DFT results

crystal  space group  system  theory  remark  result
zircon-type scandium phosphate  I4$_{1}$/amd  p-type conduction  HSE06 + SOC  -  thermoelectric power (TEP) at 300 K with doping of 1e+18 per cubic centimetre 643 μV/K; thermoelectric power (TEP) at 300 K with doping of 1e+19 per cubic centimetre 445 μV/K; thermoelectric power (TEP) at 300 K with doping of 1e+20 per cubic centimetre 251 μV/K; thermoelectric power (TEP) at 300 K with doping of 1e+21 per cubic centimetre 92 μV/K
anhydrite (calcium sulfate)  Cmcm  free carriers (electrons)  HSE06 + SOC  -  thermoelectric power (TEP) at 300 K with doping of 1e+18 per cubic centimetre -407 μV/K; thermoelectric power (TEP) at 300 K with doping of 1e+19 per cubic centimetre -216 μV/K; thermoelectric power (TEP) at 300 K with doping of 1e+20 per cubic centimetre -69 μV/K
Ge3Te2Se  P3m1  holes  HSE06 + SOC  -  thermoelectric power (TEP) at 300 K with doping of 1e+18 per cubic centimetre 455 μV/K; thermoelectric power (TEP) at 300 K with doping of 1e+19 per cubic centimetre 261 μV/K; thermoelectric power (TEP) at 300 K with doping of 1e+20 per cubic centimetre 91 μV/K; thermoelectric power (TEP) at 300 K with doping of 1e+21 per cubic centimetre 40 μV/K
SnHgCu$_{2}$Te$_{3}$Se  Cm  p-type conduction  HSE06 + SOC  -  thermoelectric power (TEP) at 300 K with doping of 1e+18 per cubic centimetre 328 μV/K; thermoelectric power (TEP) at 300 K with doping of 1e+19 per cubic centimetre 206 μV/K; thermoelectric power (TEP) at 300 K with doping of 1e+20 per cubic centimetre 88 μV/K; thermoelectric power (TEP) at 300 K with doping of 1e+21 per cubic centimetre 32 μV/K
InMgAgF$_{6}$  P4$_{2}$nm  free carriers (electrons)  HSE06 + SOC  -  thermoelectric power (TEP) at 300 K with doping of 1e+18 per cubic centimetre -410 μV/K; thermoelectric power (TEP) at 300 K with doping of 1e+19 per cubic centimetre -219 μV/K; thermoelectric power (TEP) at 300 K with doping of 1e+20 per cubic centimetre -71 μV/K
BeCu$_{2}$SiSe$_{4}$  I$\bar{4}$2m  free carriers (electrons)  r2SCAN + SOC  The undoped crystal's own electrons and holes change the coefficient by 10 μV/K or more up to 10¹⁸ per cm³ at 900 K, and the second set's often at heavier doping and lower temperature too. Those values hang on the gap, and on giving electrons and holes the same relaxation time. r2SCAN usually makes a gap too narrow. HSE06 gives these bands a gap of 1.63 eV  thermoelectric power (TEP) at 300 K with doping of 1e+18 per cubic centimetre -450 μV/K; thermoelectric power (TEP) at 300 K with doping of 1e+19 per cubic centimetre -257 μV/K; thermoelectric power (TEP) at 300 K with doping of 1e+20 per cubic centimetre -98 μV/K; thermoelectric power (TEP) at 300 K with doping of 1e+21 per cubic centimetre -35 μV/K
SrGaF5  C2/c  electrons  r2SCAN + SOC  -  thermoelectric power (TEP) at 300 K with doping of 1e+18 per cubic centimetre -423 μV/K; thermoelectric power (TEP) at 300 K with doping of 1e+19 per cubic centimetre -231 μV/K; thermoelectric power (TEP) at 300 K with doping of 1e+20 per cubic centimetre -78 μV/K
magnesium metaborate  C2/c  free carriers (electrons)  HSE06 + SOC  -  thermoelectric power (TEP) at 300 K with doping of 1e+18 per cubic centimetre -425 μV/K; thermoelectric power (TEP) at 300 K with doping of 1e+19 per cubic centimetre -233 μV/K; thermoelectric power (TEP) at 300 K with doping of 1e+20 per cubic centimetre -80 μV/K
CaGeF$_{6}$  Fm$\bar{3}$m  free carriers (electrons)  HSE06 + SOC  -  thermoelectric power (TEP) at 300 K with doping of 1e+18 per cubic centimetre -437 μV/K; thermoelectric power (TEP) at 300 K with doping of 1e+19 per cubic centimetre -243 μV/K; thermoelectric power (TEP) at 300 K with doping of 1e+20 per cubic centimetre -86 μV/K
Zr2Ru3Sb2  R3m  holes  r2SCAN + SOC  The undoped crystal's own electrons and holes change the coefficient by 10 μV/K or more up to 10¹⁸ per cm³ at 600 K and up to 10¹⁹ at 900 K, and the second set's often at heavier doping and lower temperature too. Those values hang on the gap, and on giving electrons and holes the same relaxation time. HSE06 gives these bands a gap of 1.15 eV  thermoelectric power (TEP) at 300 K with doping of 1e+18 per cubic centimetre 452 μV/K; thermoelectric power (TEP) at 300 K with doping of 1e+19 per cubic centimetre 261 μV/K; thermoelectric power (TEP) at 300 K with doping of 1e+20 per cubic centimetre 113 μV/K; thermoelectric power (TEP) at 300 K with doping of 1e+21 per cubic centimetre 36 μV/K
Cd$_{2}$Ba$_{5}$Sb$_{4}$O$_{2}$  C2/m  p-type conduction  r2SCAN + SOC  The undoped crystal's own electrons and holes change the coefficient by 10 μV/K or more up to 10¹⁸ per cm³ at 300 K, up to 10²⁰ at 600 K and up to 10²⁰ at 900 K, and the second set's often at heavier doping and lower temperature too. Those values, of which some even have their sign reversed, hang on the gap, and on giving electrons and holes the same relaxation time. r2SCAN usually makes a gap too narrow. HSE06 gives these bands a gap of 0.37 eV  thermoelectric power (TEP) at 300 K with doping of 1e+18 per cubic centimetre 165 μV/K; thermoelectric power (TEP) at 300 K with doping of 1e+19 per cubic centimetre 223 μV/K; thermoelectric power (TEP) at 300 K with doping of 1e+20 per cubic centimetre 82 μV/K; thermoelectric power (TEP) at 300 K with doping of 1e+21 per cubic centimetre 23 μV/K
In$_{2}$GeTe$_{4}$  I$\bar{4}$  free carriers (electrons)  HSE06 + SOC  -  thermoelectric power (TEP) at 300 K with doping of 1e+18 per cubic centimetre -562 μV/K; thermoelectric power (TEP) at 300 K with doping of 1e+19 per cubic centimetre -366 μV/K; thermoelectric power (TEP) at 300 K with doping of 1e+20 per cubic centimetre -188 μV/K; thermoelectric power (TEP) at 300 K with doping of 1e+21 per cubic centimetre -61 μV/K
polar orthorhombic zirconium dioxide  -  free carriers (electrons)  HSE06 + SOC  -  thermoelectric power (TEP) at 300 K with doping of 1e+18 per cubic centimetre -736 μV/K; thermoelectric power (TEP) at 300 K with doping of 1e+19 per cubic centimetre -538 μV/K; thermoelectric power (TEP) at 300 K with doping of 1e+20 per cubic centimetre -342 μV/K; thermoelectric power (TEP) at 300 K with doping of 1e+21 per cubic centimetre -159 μV/K
BaSr5Te6  C2/m  holes  HSE06 + SOC  -  thermoelectric power (TEP) at 300 K with doping of 1e+18 per cubic centimetre 460 μV/K; thermoelectric power (TEP) at 300 K with doping of 1e+19 per cubic centimetre 266 μV/K; thermoelectric power (TEP) at 300 K with doping of 1e+20 per cubic centimetre 104 μV/K; thermoelectric power (TEP) at 300 K with doping of 1e+21 per cubic centimetre 28 μV/K
BeZnSn2As4  I-42m  holes  HSE06 + SOC  -  thermoelectric power (TEP) at 300 K with doping of 1e+18 per cubic centimetre 318 μV/K; thermoelectric power (TEP) at 300 K with doping of 1e+19 per cubic centimetre 172 μV/K; thermoelectric power (TEP) at 300 K with doping of 1e+20 per cubic centimetre 89 μV/K; thermoelectric power (TEP) at 300 K with doping of 1e+21 per cubic centimetre 37 μV/K
ordered inverse spinel magnesium orthostannate  P4$_{1}$22  p-type conduction  r2SCAN + SOC  -  thermoelectric power (TEP) at 300 K with doping of 1e+18 per cubic centimetre 687 μV/K; thermoelectric power (TEP) at 300 K with doping of 1e+19 per cubic centimetre 489 μV/K; thermoelectric power (TEP) at 300 K with doping of 1e+20 per cubic centimetre 293 μV/K; thermoelectric power (TEP) at 300 K with doping of 1e+21 per cubic centimetre 118 μV/K